Calculated properties

At the MS2 level, KScSeTe in R3m shows a harmonic average of the effective mass of holes over crystal directions of 0.368 m_e.
At the WC level, Y6Zn3Si2Ge in C2/m, no. 12 shows a calculated VBM–CBM gap of 0.00 eV.
According to DFT-HSE06, a vanadium substitutional on niobium in Cu3Nb2O8 in P-1, no. 2 (1-in-4 replacement) (remark: not the ground state) has a DOS within ~0.4 eV of E_F of 0.000 states/eV per atom, a cell spin magnetic moment of 6 μ_B and a max. atomic spin moment m_s of 0.755 μ_B.
At the MACE-MPA-0 (machine-learned potential) level, a neutral vacant germanium site (site 5 of 6) in Sn2Si2Ge3 in P1, no. 1 (42-atom cell, chemical potentials of the pure elements) (remark: doubtful: a label or description may not fit the structure that was computed) shows a ΔE_f of 2.10 eV.
According to PET-OMat-S (machine-learned potential), Na substituting for Sc in AlB2-type ScB2 in P6/mmm (1 in 8) has an energy of substitution of 4.19 eV.
According to DFT-PBEsol, a neutral Si interstitial in Sr2Rh2GeSi in P4mm (24-atom cell) has a DOS within ~0.4 eV of E_F of 0.451 states/eV per atom.
According to SOGGA, neutral interstitial copper in Cd2STe in R3m, no. 160 (48-atom cell, chemical potentials of the pure elements) (remark: doubtful: it includes the strain energy of another functional's geometry) has a ΔE_f of 1.34 eV.
According to TM, a nanosheet of Sn2Mo2S5Se3 in Cm, no. 8 (1 layer thick) (remark: doubtful) has a conduction band minimum below the vacuum level of 5.03 eV.
At the DFT-HSE06 level, a neutral Sc vacancy (next to 2 As, 1 Se and 3 Te) in Sc6As2Te3Se in C2/m (36-atom cell, from the pure elements) (remark: doubtful: it includes the strain energy of another functional's geometry) shows a ΔE_f of 1.37 eV.
According to OFR2, a neutral vacant silver site in Ag2RhCl6 in R-3, no. 148 (simulation box of 36 atoms) has a DOS within ~0.4 eV of E_F of 0.762 states/eV per atom.
According to DFT-HSE06, a tin substitutional on aluminum (12-fold site) in Ti6Ni7Al16 in Fm-3m, no. 225 (1-in-16 replacement) has a DOS within ~0.4 eV of E_F of 0.265 states/eV per atom.
At the DFT-HSE06 level, the (10-10) surface of NaAcPo2 in R-3m, no. 166 (slab thickness = 8.3 Å) shows a mean nearest-neighbour distance of 3.140 angstrom, a film thickness measured between the outermost atomic centers of 7.527 angstrom and a shortest interatomic contact of 2.937 angstrom.
According to DFT-PBEsol, Sb substituting for Sn (next to 4 Sn and 2 Te) in Sn3Te in P4/mmm (1 in 24) has a DOS within ~0.4 eV of E_F of 0.452 states/eV per atom.
At the LAK level, a copper substitutional on nickel in O1-NiO2 in P-3m1, no. 164 (1-in-9 replacement) shows a cell spin magnetic moment of 1 μ_B and a max. atomic spin moment m_s of 0.552 μ_B.
According to DFT-PBEsol, the (010) surface of CsSnSb in C2/m (8.9 Å film) has a conduction band minimum below the vacuum level of 3.24 eV.
At the PET-OMAD-S (machine-learned potential) level, InGa4NAs4 in Cm, no. 8 shows a bulk modulus B of 72 GPa.
At the DFT-PBEsol level, a silver substitutional on aluminum (site 1 of 2) in D022 NbAl3 (1-in-27 replacement) shows an energy of substitution of 1.37 eV.
At the DFT-r2SCAN level, an arsenic substitutional on sulfur in MnNi3S4 in P-43m, no. 215 (1-in-16 replacement) shows an a-axis lattice constant of 5.121 angstrom, an average distance from the dopant site to its 4 nearest neighbors of 2.302 angstrom and a relative change in mean atomic volume of 0.792 %.
According to PET-OMat-S (machine-learned potential), a chlorine substitutional on phosphorus in Pd5ZnP in P4/mmm, no. 123 (1-in-4 replacement) has an energy of substitution of 3.09 eV.
At the DFT-r2SCAN level, BeOsSi in I4mm, no. 107 shows an a-axis lattice constant of 2.990 angstrom and a c-axis length of 7.596 angstrom.
At the DFT-r2SCAN level, the (100) surface of PdAu2Al6 in Immm, no. 71 (slab thickness = 4.2 Å) shows a surface energy σ of 1.30 J m-2.
At the HISS level, the (010) surface of YWN3 in Pmc21, no. 26 (slab thickness = 5.9 Å) shows a calculated VBM–CBM gap of 2.83 eV.
According to DFT-HSE06, the (100) surface of Cs2AuBr7 in I4/mmm, no. 139 (slab thickness = 4.0 Å) has a mean nearest-neighbour distance of 2.745 angstrom, a film thickness measured between the outermost atomic centers of 3.445 angstrom and a shortest interatomic contact of 2.452 angstrom.
At the SOGGA level, the (100) surface of YTiIr2Al in I-4m2 (8.0 Å film) shows a workfunction of 3.82 eV.
At the PBEsol+DMFT level, CuZrBr6 in C2 shows a largest local d moment surviving at long times in the paramagnet of 0.052 μ_B and a largest instantaneous d-electron local moment of 0.291 μ_B.
At the DFT-PBEsol level, a lead substitutional on antimony in Ti7Nb3Ga3Sb3 in P-62m, no. 189 (1-in-6 replacement) shows an energy of substitution of 1.35 eV.
At the WC level, Nb3Al5 in P4/mmm, no. 123 shows a DOS within ~0.4 eV of E_F of 0.454 states/eV per atom.
According to r²SCAN+SOC, a neutral La-on-Zn antisite (site 2 of 3) in MgLa2Pt3Zn4 in P-4m2 (30-atom cell) has a DOS within ~0.4 eV of E_F of 0.523 states/eV per atom.
At the HSEsol level, the (010) surface of SrCF in C2/m, no. 12 (slab thickness = 10.2 Å) shows a calculated VBM–CBM gap of 4.54 eV.
At the DFT-HSE06 level, Ca2Ni2Ge in C2/c, no. 15 shows a calculated VBM–CBM gap of 0.00 eV.
According to MACE-MPA-0 (machine-learned potential), a tin substitutional on niobium in NbW3 in P42/mmc, no. 131 (1-in-8 replacement) has an energy of substitution of 1.30 eV.
At the DFT (LDA) level, PdGeS in Pca21 shows a calculated HOMO-LUMO gap of 0.075 eV.